Calculated properties

According to MACE-MPA-0+D3(BJ) (machine-learned potential), monoclinic CdCu2SiTeS3 (Cm) has a transverse speed of sound in a polycrystal of 2.077 km/s and an elastic Debye temperature of 253.1 K.

According to DFT (PBEsol), trigonal AlGa2BN4 (P3m1) has a transverse speed of sound in a polycrystal of 3.912 km/s and an elastic Debye temperature of 611.0 K.

At the DFT (PBEsol) level, orthorhombic yttrium indium oxide (Pnma) shows a transverse speed of sound in a polycrystal of 2.981 km/s and an elastic Debye temperature of 425.4 K.

According to EAM (force field), Pd3Pt3Ag2 (P2/m) has a transverse speed of sound in a polycrystal of 1.855 km/s and an elastic Debye temperature of 251.9 K.

According to PET-OMAD-S (machine-learned potential), cubic PbHg3Se4 (P-43m) has a transverse speed of sound in a polycrystal of 0.836 km/s and an elastic Debye temperature of 90.09 K.

According to DFT (PBEsol), monoclinic RhLaLi2O4 (P2/m) has a transverse speed of sound in a polycrystal of 2.567 km/s and an elastic Debye temperature of 379.9 K.

At the GFN1-xTB (tight binding) level, rhombohedral Zr3Se2S (R32) shows a transverse speed of sound in a polycrystal of 2.287 km/s and an elastic Debye temperature of 272.9 K.

At the Hartree-Fock level, monoclinic Bi2Au2K3Cs (Pm) shows a transverse speed of sound in a polycrystal of 0.973 km/s and an elastic Debye temperature of 92.04 K.